formula; symmetry; system; theory; remark; result
gas-phase protolysis Ir(EtCp)(chd) + CH3OH → Ir(CH3O)(chd) + EtCpH; -; EtCpH: 1-ethylcyclopentadiene, chd: 1,3-cyclohexadiene; ωB97X-D3(BJ); -; "r_Ir–O (new bond in product 1) 1.88 angstrom; BO_Mayer(Ir–O) of the new bond in product 1 0.93; net atomic charge of Ir in the first product by Hirshfeld partitioning 0.20 e; new H–C bond length in the second product 1.11 angstrom; MBO of the newly formed H–C bond in product 2 0.92"
bare α-Al₂O₃ (0001) substrate; -; Cl atom (bonded to Al of the surface) of reacted SiCl4 (split into Cl3Si (on Al and O) and Cl (on Al)), adsorbate coverage of 0.73 per nm²; PBEsol ΔSCF on r2SCAN+rVV10 geometries; "its lab check passed, but had no case like this; other products may be lower"; EB(Cl 2p3/2) (adsorbate-free surface E_vac = 0, calibrated to one experimental line) 202.94 eV
fcc copper (110) surface with 8.3 hydrogen atoms per square nanometer, deposited at random sites and annealed; -; averaged over 2 independent structures, in-plane cell area 108 Å²; r2SCAN + Boltzmann transport; "this method missed its lab check; the samples are probably one ordered structure"; "non-specularity 1 − p of electron scattering (0 if specular) 1.000; direction-averaged (ρ − ρ_bulk)·d per surface of a thick film 13.16 μΩ cm nm; thickness-normalized surface resistivity contribution, Δρ·t per surface, thick film, [11̄0] current direction 12.48 μΩ cm nm; thickness-normalized surface resistivity contribution, Δρ·t per surface, thick film, [001] current direction 13.83 μΩ cm nm"
amorphous InGaZnO4 (cooled at 270 K/ps); -; Ga atom (bonded to 4 O at 1.77 to 1.89 Å), defect-free, quenched sample 3; r2SCAN with semicore states; "such values missed their lab check; a learned potential made the glass"; C_Q(⁷¹Ga) -26.1 MHz
bare monoclinic HfO2(-111); -; ordered monolayer of the thiol C11H25NS (R-SH → RS* + H*, R = 11-aminoundecyl, H* on a surface anion), 2.29 molecules per nm², 1 per cell; rev-vdW-DF2; -; "gauche defect count of the molecular tails 0 per cell; average number of bonds to the surface 2 per molecule; mean bond length between adsorbate S and surface Hf 2.73 angstrom"
gas-phase ion-pair formation e⁻ + SnH3(OSiMe3) → SnH2(OSiMe3)⁺ (rearranged) + H⁻ + e⁻; -; -; PBE0-D3(BJ)//ωB97X-D3(BJ); not checked against measurements; thermodynamic energy threshold E_thr at 0 K 8.86 eV
Ti(OiPr)4 adsorbed on fluorinated wurtzite ZnO(10-10), with 11.9 F per nm²; -; molecularly adsorbed at 0.50 per nm²; r2SCAN+rVV10; "the surface is metastable, as it has a lower form; a bond of the surface opens"; "length of the shortest adsorbate-to-surface Ti-F bond 2.15 angstrom; length of the shortest adsorbate-to-surface O-Zn bond 1.91 angstrom; largest-magnitude change in Ti-O bond length on adsorption (signed) 0.152 angstrom; largest-magnitude change in C-O bond length on adsorption (signed) 0.041 angstrom"
tetragonal HfSiO₄; No. 141; interstitial Al atom, in the most stable geometry along its diffusion pathway; GGA-PBEsol; not checked against measurements; "lowest principal value of the force dipole tensor at defect charge q = +3, Fermi level at the top of the valence band (positive when it dilates the crystal) 7.1 eV; second-largest principal value of the elastic dipole tensor Pij at q = +3 with the Fermi level at the valence band edge (positive sign for expansion) 11.0 eV; largest principal value of the elastic dipole tensor in charge state +3 with the Fermi level at the VBM (positive for lattice expansion) 18.9 eV"
clean Si(001)-2×1, with its top layer of Ge; -; "reaction Si (second layer) + Ge (top layer) → Si (top layer) + Ge (second layer) (direct exchange between the top two layers; the two bonded atoms swap places directly, with no adatom or vacancy to help), 2.36 nm² cell"; RPBE//r2SCAN+rVV10; not checked against measurements; "E_rxn 0.39 eV; reaction energy to the product at the most stable site found 0.21 eV"
monoclinic (P21/c) ZrO2 with La on 6.25% of the cation sites and Ta on 6.25% of the cation sites; -; clamped to the polar phase's (001) plane at -2% biaxial strain, in its own lowest orientation, one quasi-random Zr28La2Ta2O64 cell; GGA-PBEsol; not checked against measurements; "mean static relative permittivity at constant strain 21.3; clamped out-of-plane static dielectric constant with the long axis normal to the film and the 2-fold axis in-plane 17.5; tr(ε∞)/3 5.34; smallest principal static relative permittivity, strain-clamped 17.4; intermediate principal low-frequency dielectric constant at constant strain, ionic plus electronic 22.0; largest principal low-frequency dielectric constant, clamped (fixed strain) 24.5"
clean (110) facet of W; -; "reaction Mo(C6H6)2 → Mo(C6H6)* + C6H6* at a full inhibitor layer of acetic acid (bound by AcOH → C2H3O2* + ½ H2; 7.4 per nm²), surface cell area 1.48 nm²"; rev-vdW-DF2//r2SCAN+rVV10; "not checked against measurements; a surface atom is drawn up, over an unknown barrier; from a constrained structure, not a true saddle; includes a rearrangement of the surface; its electronic state is in doubt; the inhibitors move aside, over an unknown barrier"; energy barrier with respect to the adsorbed state 9.62 eV
diamond cubic Si; Fd-3m; Ga on Si's site next to Zn on Si's site, in its lowest form at each charge; r2SCAN meta-GGA; -; "lowest eigenvalue of the elastic dipole tensor in charge state 0 (positive for lattice expansion) -2.5 eV; median of the three elastic dipole tensor eigenvalues for the defect with charge 0 (positive when the crystal tends to expand) 4.0 eV; largest eigenvalue of the defect force-dipole tensor at charge 0 (positive when the defect expands the lattice) 10.7 eV"
gaseous TiBr2⁻; -; quartet, anion of: titanium dibromide; PBE0-D3(BJ)//ωB97X-D3(BJ); a ground state's spin is unsure; doublet-state electronic energy with respect to the quartet state 0.25 eV
Si–C scission (cluster: SiF₃-CH₃, model for: low-k OSG, etchant: HF, solvent: water); -; 1 further explicit water, etchant at 1 mol/L, associative path; ωB97M-V/C-PCM//B3LYP-D4; this method missed its lab check; "ΔG of the reactant complex vs. separated reactants (25 °C) 27.0 kJ/mol; ΔG(INT) vs. separated reactants (adduct, 25 °C) 66.4 kJ/mol; Gibbs energy of the second transition state relative to the separated reactants (Si-O forms, Si-C breaks and H transfer, 25 °C) 158.3 kJ/mol; product-complex free energy at 25 °C, referenced to the free reactants -53.0 kJ/mol"
tetragonal Ni₉LaSi₂; No. 141; cell and coordinates from the r²SCAN meta-GGA; GGA-PBEsol; -; "ρ₀λ product along a (constant mean free path approximation) 27.5 ×10⁻¹⁶ Ω m²; ρ₀λ product along c (constant mean free path approximation) 11.8 ×10⁻¹⁶ Ω m²; resistivity times electron mean free path (same λ for all states, from the directional mean of the conductivity) 19.1 ×10⁻¹⁶ Ω m²"
a-SiO₂ with an OH site density of 4.1 sites/nm²; -; "reaction [C4H9O3P]H* + RuCp2 → [C4H9O3P]Ru(C5H5)* + CpH (RuCp2 = bis(cyclopentadienyl)ruthenium) at a full inhibitor layer of butylphosphonic acid (bound by BuPO3H2 + OH* → PC4H10O3* + H2O; 3.4 per nm²), less one molecule per cell,, 10 Pa gas pressure, 1.45 nm² cell"; transition-state theory on ωB97M-V//r2SCAN+rVV10; "not checked against measurements; one patch of a glass that a learned potential made; the slab has a lower form; with estimated vibrations"; "log10 of the net rate per site in s⁻¹ at 150 °C, for this reaction in the absence of competing ones -17.4; log10 of the net rate per site in s⁻¹ at 250 °C, for this reaction in the absence of competing ones -14.2; log10 of the net rate per site in s⁻¹ at 350 °C, for this reaction in the absence of competing ones -12.0"